Computed values

* a free-standing (001) film of 6 cation layers cut from polar orthorhombic (Pca21) HfO2, polar axis c, with 2 HF taken up on each face per 26 Å² cell, faces named by its polarization as cut: r2SCAN+rVV10 (remark: not checked against measurements; the film left that phase as it relaxed, and what it became depends on the search) mean cation Bader charge in cation layer 1 (counted from the polarization's positive face) 2.71 e, mean cation Bader charge in cation layer 2 (counted from the polarization's positive face) 2.65 e, mean cation Bader charge in cation layer 3 (counted from the polarization's positive face) 2.65 e, mean cation Bader charge in cation layer 4 (counted from the polarization's positive face) 2.65 e, mean cation Bader charge in cation layer 5 (counted from the polarization's positive face) 2.65 e, mean cation Bader charge in cation layer 6 (counted from the polarization's positive face) 2.71 e
* unsupported ultrathin film of rutile-phase SnO₂ (P42/mnm) consisting of 6 cation planes parallel to (101), with 1 NH in place of 1 O per face in a 27 Å² surface unit cell: r2SCAN+rVV10 (remark: not checked against measurements) mean cation Bader charge in cation layer 1 (counted from the surface, mean of both faces) 2.37 e, mean cation Bader charge in cation layer 2 (counted from the surface, mean of both faces) 2.60 e, mean cation Bader charge in cation layer 3 (counted from the surface, mean of both faces) 2.60 e
* anatase TiO₂ (001) (bulk I41/amd, free-standing slab, 2 cation layers), before adsorption: r2SCAN+rVV10 (remark: not checked against measurements) mean cation Bader charge in cation layer 1 (counted from the surface, mean of both faces) 2.26 e
* Pca2_1 Hf₀.₅Zr₀.₅O₂ (111) slab in vacuum (2 cation layers), polar axis along c, alternating Hf and Zr planes, 4 H₂O adsorbed on each surface and 1 H⁺ transferred from the positive to the negative surface per 45 Å² cell: r2SCAN+rVV10 (remark: not checked against measurements) mean cation Bader charge in cation layer 1 (counted from the polarization's positive face) 2.67 e, mean cation Bader charge in cation layer 2 (counted from the polarization's positive face) 2.67 e
* unsupported ultrathin film of rutile-phase GeO₂ (P42/mnm) consisting of 4 cation planes parallel to (110), double-sided adsorption, 2 H₂O per side per (2×1) cell of 36 Å²: r2SCAN+rVV10 (remark: not checked against measurements) mean cation Bader charge in cation layer 1 (counted from the surface, mean of both faces) 2.57 e, mean cation Bader charge in cation layer 2 (counted from the surface, mean of both faces) 2.59 e
* t-ZrO₂ (110) slab in vacuum (P42/nmc, 6 cation layers), Miller indices referred to a 3.6 × 3.6 × 5.2 Å cell, 1 HF adsorbed per 26 Å² surface cell on each side: r2SCAN+rVV10 (remark: not checked against measurements; it may have no barrier to the lower form; only metastable) mean cation Bader charge in cation layer 1 (counted from the surface, mean of both faces) 2.68 e, mean cation Bader charge in cation layer 2 (counted from the surface, mean of both faces) 2.69 e, mean cation Bader charge in cation layer 3 (counted from the surface, mean of both faces) 2.68 e
* a free-standing (01-12) film of 8 cation layers cut from α (corundum, R-3c) Al2O3, indexed on a 4.8 × 4.8 × 13.0 Å cell, with 1 HCl taken up on each face per 24 Å² cell: r2SCAN+rVV10 (remark: not checked against measurements) mean cation Bader charge in cation layer 1 (counted from the surface, mean of both faces) 2.51 e, mean cation Bader charge in cation layer 2 (counted from the surface, mean of both faces) 2.52 e, mean cation Bader charge in cation layer 3 (counted from the surface, mean of both faces) 2.52 e, mean cation Bader charge in cation layer 4 (counted from the surface, mean of both faces) 2.52 e
* free-standing (110) film of 10 cation layers cut from zinc blende (F-43m) AlN, hkl for a 4.4 × 4.4 × 4.4 Å cell, 2×2 in-plane cell, +5 H₂O per face per 54 Å²: r2SCAN+rVV10 (remark: not checked against measurements) mean cation Bader charge in cation layer 1 (counted from the surface, mean of both faces) 2.45 e, mean cation Bader charge in cation layer 2 (counted from the surface, mean of both faces) 2.42 e, mean cation Bader charge in cation layer 3 (counted from the surface, mean of both faces) 2.40 e, mean cation Bader charge in cation layer 4 (counted from the surface, mean of both faces) 2.41 e, mean cation Bader charge in cation layer 5 (counted from the surface, mean of both faces) 2.41 e